{"formula": "Fm-3m KCl(100) on P63/mmc MoTe2(0001)", "xc": "r2SCAN+rVV10 with HSE06 band edges", "valence offset (film less substrate) [eV]": -2.25, "conduction offset (film less substrate) [eV]": 3.13}
{"formula": "Ge(100) covered by BaTe3(001)", "xc": "r2SCAN+rVV10", "work of separation [J/m²]": 0.710, "shortest distance across [Å]": 2.55, "interface dipole [eV]": 0.418}
{"formula": "NbIr3(111) covered by TiSi2(001) (Fddd)", "xc": "r2SCAN+rVV10", "work of separation [J/m²]": 5.08, "shortest distance across [Å]": 2.44, "contact potential [eV]": -1.69}
{"formula": "Nb5Se4(110) covered by W2B(101)", "xc": "r2SCAN+rVV10", "work of separation [J/m²]": 2.46, "shortest distance across [Å]": 2.48, "contact potential [eV]": 0.681}
{"formula": "β-Ga2O3/β-AlGaO3 on β-AlIn0.25Ga0.75O3(−201)", "xc": "a dielectric-dependent hybrid with spin–orbit coupling", "remark": "this method failed a lab check: barrier for holes", "hole barrier from the first layer into the second [eV]": 0.164}
{"formula": "Re on Cd2SeTe(001)", "xc": "r²SCAN", "interface energy [J/m²]": 1.49}
{"formula": "Cu2HgSiTe4(103) covered by rhombohedral MoS2(0001)", "xc": "r2SCAN+rVV10", "work of separation [J/m²]": 0.279, "shortest distance across [Å]": 2.28, "interface dipole [eV]": -0.0719}
{"formula": "RbNdSe2(0001) covered by Ag(111)", "xc": "r2SCAN+rVV10", "remark": "this method failed a lab check: work of separation", "work of separation [J/m²]": 0.286}
{"formula": "Ba2BiSbO6(11-20) covered by AgGaTe2(110)", "xc": "r2SCAN+rVV10", "work of separation [J/m²]": 0.472, "shortest distance across [Å]": 1.91, "interface dipole [eV]": 1.19}
{"formula": "BiOI(001)/LaOF(001), fit 3", "xc": "r2SCAN+rVV10 with HSE06 band edges", "valence offset (film less substrate) [eV]": -0.203, "conduction offset (film less substrate) [eV]": -4.59}
{"formula": "tetragonal ZrO2(101) covered by Sb2Te(0001)", "xc": "r2SCAN+rVV10", "shortest distance across [Å]": 2.90, "interface dipole [eV]": -0.108}
{"formula": "PbTi3O7(100)/trigonal Si3N4(10-10)", "xc": "r2SCAN+rVV10 with HSE06 band edges", "valence offset (film less substrate) [eV]": -0.853, "conduction offset (film less substrate) [eV]": -3.71}
{"formula": "SrGa2Si2O8", "sg": "Pnma", "case": "(110) surface", "xc": "r²SCAN", "remark": "perhaps lowered by a distortion", "surface energy [J/m2]": 0.91}
{"formula": "I41/amd ScPO4(100) on I-42d CuInSe2(101)", "xc": "r2SCAN+rVV10", "work of separation [J/m²]": 0.287, "shortest distance across [Å]": 2.30, "interface dipole [eV]": 0.0140}
{"formula": "Ru(0001) covered by Ti5Si3(0001)", "xc": "r2SCAN+rVV10", "work of separation [J/m²]": 5.09, "shortest distance across [Å]": 2.43, "contact potential [eV]": -0.703}
{"formula": "MoO3(100) covered by Ti2AlC(0001)", "xc": "r2SCAN+rVV10 with HSE06 band edges", "remark": "this method failed a lab check: a barrier's change between two metals on one substrate", "electron barrier [eV]": 0.185, "hole barrier [eV]": 3.02}
{"formula": "Ba2SnO4(001)/LaYO3(100)", "xc": "r2SCAN+rVV10 with HSE06 band edges", "valence offset (film less substrate) [eV]": 0.395, "conduction offset (film less substrate) [eV]": -1.54}
{"formula": "Mg(OH)2 on MoSeTe", "xc": "r2SCAN+rVV10 with HSE06 band edges", "electron barrier from the lower sheet into the upper [eV]": 2.36}
{"formula": "PdP2O6(210) covered by LiF(100)", "xc": "r2SCAN+rVV10", "work of separation [J/m²]": 0.252, "shortest distance across [Å]": 2.03, "interface dipole [eV]": -0.180}
{"formula": "R-3m Ba3As2O8(01-12) on Pbam Bi2Al4O9(100), fit 2", "xc": "r2SCAN+rVV10 with HSE06 band edges", "valence offset (film less substrate) [eV]": -1.27, "conduction offset (film less substrate) [eV]": 1.14}
{"formula": "amorphous Al0.8Hf0.2O0.97N0.42 on GaN", "xc": "dielectric-dependent PBE0", "remark": "a learned potential made the glass", "calculated insulator gap [eV]": 5.13}
{"formula": "amorphous SiO2/HfO2 with an oxide layer of In", "xc": "r²SCAN", "remark": "a learned potential made the glass", "threshold shift [V]": -0.026, "added thickness [Å]": 2.37, "energy per cation from its crystalline oxide [eV]": 0.322}
{"formula": "stack of two V2PdSe6 monolayers", "xc": "r2SCAN+rVV10", "remark": "this method failed a lab check: work of separation", "work of separation [J/m²]": 0.384}
{"formula": "Al0.6875Ga0.3125As0.875Sb0.125/AlxGa1−xAs (x = 0.1875) interface on a (001) GaAs substrate", "xc": "HSE06 with spin–orbit coupling", "electron barrier from the first layer into the second [eV]": -0.0702, "hole barrier from the first layer into the second [eV]": -0.0217, "calculated first layer's gap [eV]": 1.63, "calculated second layer's gap [eV]": 1.53}